Simulation summary

Calculations on a freestanding (101)-oriented tetragonal Hf0.5Zr0.5O2 (P42/nmc) thin film with a thickness of 3 cation layers (indexed on a 3.6 × 3.6 × 5.2 Å cell, Hf and Zr in alternate planes, in-plane lattice relaxed, with areas as cut, bare) with PBEsol on r²SCAN+rVV10 geometries (remark: not checked against measurements) yield a bulk energy difference ΔE, parent phase minus monoclinic (P21/c) phase of 106.6 meV per cation.
Calculations on a surface O atom (bonded to H and Zr; accepting an H bond from O; 0.3 Å above the adsorbate-free surface's top heavy atom) beside intact adsorbed SiMe2(NMe2)2 on monoclinic ZrO2(-111) hydroxylated to 4.5 bridged OH groups/nm² (adsorbate coverage of 0.75 per nm²) with PBEsol ΔSCF on r²SCAN+rVV10 geometries (remark: its lab check passed, but had no case like this; a bond of the surface opens) yield an O 1s BE (vs. E_vac of the adsorbate-free surface, one-point calibration to experiment) of 535.46 eV and an O 1s core-level shift with respect to the substrate line of 0.63 eV.
Calculations on the 180° domain wall on (100) in polar orthorhombic (Pca21) HfO2 (with the tetragonal pattern kept and the polar layers in register, strained across the polar axis by 0% along a and +1.5% along b) with LDA on r²SCAN+rVV10 geometries (remark: not checked against measurements) yield a σDW of 236.5 mJ/m² and a barrier for rigid one-step wall motion, O staying in its cation tetrahedron of 125.7 mJ/m².
Calculations on the etch step (*N)2(*NH)SiF + HCl(g) → (*N)(*NH)SiClF + *NH (HCl breaking the Si-N back bond (to *N)) on β-Si3N4(0001) with 6.0 OH and 6.0 NH per nm² (1.50 nm² cell) with rev-vdW-DF2//r²SCAN+rVV10 (remark: not checked against measurements; the surface is metastable, as it has a lower form) yield a binding energy of the reactant to the surface (negative if bound) of -0.28 eV, an energy of reaction (infinitely separated reactants to product) of 1.09 eV and a reaction energy E_rxn of product formation at the best site located, referenced to infinitely separated reactants of 0.57 eV.
With HSE06 ΔSCF on r²SCAN+rVV10 geometries, we obtain for an O atom (bonded to H and C, and to Al of the surface) of intact adsorbed tBuOH on Al2O3 (amorphous, 7.2 surface OH per nm²) (adsorbate coverage of 0.90 per nm²) (remark: not checked against measurements; one small patch, and a learned potential made the glass; the surface is metastable, as it has a lower form) a core-level O 1s binding-energy shift (relative to O bonded to H and C in gaseous tBuOH) of 1.02 eV.
With r²SCAN+rVV10, we obtain for one CO molecule in porous organosilicate glass (SiCOH) with two methyl groups to three Si (modelled as Si27C18O45H54) (at one cell's bottleneck, centred 3.24 Å from the nearest atom of the undisturbed glass, closest contact C to H 2.95 Å, at the transition state) (remark: the glass is a bond-switching model; what the saddle joins is unconfirmed; a lower path may be missing; the top is approximate, as no saddle converged) a net charge of the molecule from Bader analysis of 0.00 e, an intramolecular bond length of 1.135 Å, a largest single-atom displacement of the glass network of 0.12 Å and a ΔE_strain of the amorphous host of 0.00 eV.
With r²SCAN+rVV10, we obtain for tetragonal (P42/nmc) HfO2 with Ga on 12.5% of the cation sites and Ta on 12.5% of the cation sites (stress-free, one quasi-random Hf24Ga4Ta4O64 cell) (remark: this method missed its lab check; the tetragonal cell is distorted, and is tetragonal only on average; the cell is held, and may deform if free; functionals disagree widely) a tr(ε^S)/3 (static, relative) of 80.5, a smallest eigenvalue of the static εr tensor at zero strain change of 17.6, an intermediate principal low-frequency dielectric constant at constant strain, ionic plus electronic of 51.0 and a largest principal static relative permittivity ε^S of 173.0.
Calculations on the amidinate species AlH(Me-amd) adsorbed on a (111)-oriented iridium surface (Me-amd: N,N'-dimethylacetamidinate) with rev-vdW-DF2 (remark: a bond is so stretched that an adsorbate may be little more than its pieces) yield a Bader net charge Q_ads of 1.24 e, a ΔΦ_ads at an area of 1.03 nm² per adsorbate of -1.78 eV and a maximum harmonic vibrational wavenumber of the adsorbate of 3052 1/cm.
With HSE, we obtain for Sb on Ga's site in InGaZnO4 (P2/m) (with its cations ordered, in its lowest form at each charge) (remark: not checked against measurements) a lowest principal elastic dipole moment at charge 0 (positive sign: defect expands the lattice) of 8.3 eV, a second-largest principal component of the elastic dipole tensor for charge state 0 (positive if the defect expands the lattice) of 14.6 eV and a highest principal component of the elastic dipole tensor, P_max (charge state 0, positive for expansion of the host) of 18.0 eV.
Calculations on the reaction CH3N* → CH2N* + H* on Al-terminated γ-TiAl(110) with optB88-vdW//rev-vdW-DF2 (remark: not checked against measurements) yield a reaction energy relative to isolated adsorbed species, without coadsorbate interactions of -0.20 eV.
With RPBE//rev-vdW-DF2, we obtain for the elementary step CH3NHCCH2* + * → CH2CNHCH2* + H* on Rh(111) (remark: not checked against measurements) a reaction energy relative to isolated adsorbed species, without coadsorbate interactions of 0.09 eV.
With ωB97X-D3(BJ), we obtain for gaseous HCS⁻ (singlet, anion of: thioformyl radical) a d(C–S) of 1.665 Å, a d(C–H) of 1.116 Å and a θ_H-C-S of 106 °.
Calculations on the V(Ge) defect in rutile GeO2 (charge -3, spin 1/2, about C1 symmetry, nucleus: O with 2 Ge at 1.77 to 1.78 Å, 2.79 Å from the atom with the most spin) with PBEsol on HSE06 geometries (remark: the sign means little, as η is near 1) yield a ¹⁷O CQ of -6.17 MHz.
With rev-vdW-DF2//r²SCAN+rVV10, we obtain for the reaction O-Si(SiCl3)Cl2* + H → O-Si(SiCl3)Cl* + HCl (ligand's removal by a hydrogen atom; following O-H* + Si2Cl6 → O-Si(SiCl3)Cl2* + HCl; the grafted Si is bonded to one O of the surface; SiCl3 = trichlorosilyl) on SiO2(101) surface (α-cristobalite) bearing 4.9 OH/nm² as single silanols (slab model with a 1.63 nm² lateral cell) (remark: not checked against measurements) a binding energy before reaction (negative if bound) of -0.04 eV, a reaction energy from separated reactants to separated products of 0.03 eV, a ΔE_rxn from the separated reactants to the adsorbed products, prior to desorption of -0.30 eV and an E_des of the gaseous product of 0.34 eV.
With HSE, we obtain for an O atom (bonded to 2 Si at 1.59 to 1.65 Å with an angle of 165°; 1.6 Å from the defect's centre; 0.3 Å into the amorphous SiO2 from the interface) at a Si dangling bond (backed by two Si and one O) (charge +1; 1.0 Å into the Si from the interface) in a stack of SiO2 on Si(001) under 1.5% biaxial tension (remark: one small model of the interface) an O IAO charge (ground state) of -0.86 e.
Calculations on the gas-phase reaction SnMe3(CF3) → SnMe3 + CF3 with a collision-limit estimate on CCSD(T)//PBE0-D3(BJ) (remark: not checked against measurements) yield a log10 of an upper bound on the high-pressure rate constant in s⁻¹ at 200 °C of -13.8, a log10 of an upper bound on the high-pressure rate constant in s⁻¹ at 300 °C of -8.1 and a log10 of an upper bound on the high-pressure rate constant in s⁻¹ at 400 °C of -4.0.
With GGA-PBEsol, we obtain for the asymmetric 12.7° tilt grain boundary about [110], (-6 6 7)/(-7 7 5) in bcc Mo (remark: not checked against measurements) a grain boundary energy of 1.36 J m-2.
Calculations on Al3Ta (I4/mmm) (D022 structure) with r²SCAN + defect scattering theory (remark: not checked against measurements; only the initial slope, as a whole at.% may add far less; may not be converged with the cell's size; spin-orbit coupling would change it) yield a residual resistivity rise per at.% of Ta above stoichiometry, dilute limit, excess Ta replacing Al on the 2b Wyckoff site of 80.4 μΩ·cm.
With PBEsol on HSE06 geometries, we obtain for the V(Si)–C(Si) pair in zinc-blende SiGe (an ordered alloy, charge -1, spin 1/2, about Cs symmetry, nucleus: Si with 4 Ge at 2.39 to 2.45 Å, 2.42 Å from the atom with the most spin, mean of 2 alike) (remark: the ground state is unsure; may be spin-contaminated) a spin-up minus spin-down electron count in the atom's Voronoi cell of 0.021 electrons.
Calculations on H2O* dissociation into OH* and H* on the Si-terminated (112) surface of tetragonal MoSi2 with 14.5 preadsorbed O atoms per nm² (slab area 1.24 × 10⁻¹⁴ cm² per cell) with harmonic transition-state theory on optB88-vdW//rev-vdW-DF2 (remark: the same calculation in rev-vdW-DF2 missed its lab check on clean surfaces' barriers; the layer has a lower arrangement that the search missed; the barrier may be too high, as the path starts above the reactants' lowest state; the surface itself rearranges; the layer rearranges into a higher form than its reference, and a lower one may exist; may include a further rebuilding of the surface; any barrier to entering the layer is left out) yield a common logarithm of the reaction probability per surface collision from the gas phase at 300 °C, layer blocking not included of -4.4.
With r²SCAN+rVV10, we obtain for layered hexagonal (held flat) AlN with Nd on 33.3% of the cation sites (stress-free, one quasi-random Al32Nd16N48 cell) (remark: not checked against measurements) a ΔE relative to wurtzite of 290.0 meV per formula unit.
With rev-vdW-DF2//r²SCAN+rVV10, we obtain for the removal of one surface atom as SiH4(g) on H-adsorbed Si(100) (θ = 8.5 H/nm², clean starting surface: p(2×2), buckled dimers) (periodic surface cell, 1.18 nm² in area) (remark: not checked against measurements; a rebuilt layer, which a real surface needn't reach; an upper bound) a removal energy at the easiest site found, with any ligands taken from the surface of 4.19 eV.
With TASK, we obtain for O vacancy close to the Si(001)/Al2O3 interface (within the amorphous Al2O3 layer, 5.4 Å from its boundary with the upper (001) face of Si (interface 1), bonded neighbors of the site: 4 Al) (remark: one site in one model; shallow levels aren't counted; a lower structure may be missing) a charge state of lowest formation energy over the whole Si band gap of 2 e.
Calculations on a C atom (bonded to O and Ni, and to Ni of the surface; one of 2 alike) of intact adsorbed Ni(CO)4 on pristine NiAl (110) facet (adsorbate coverage of 1.08 per nm²) with r²SCAN ΔSCF on r²SCAN+rVV10 geometries (remark: its lab check passed, but had no case like this; partly dissociated, with a bond stretched by over 18%; at best metastable, as a reacted form is lower) yield a C 1s core-level binding energy relative to EF (calibrated against one experimental peak) of 286.08 eV.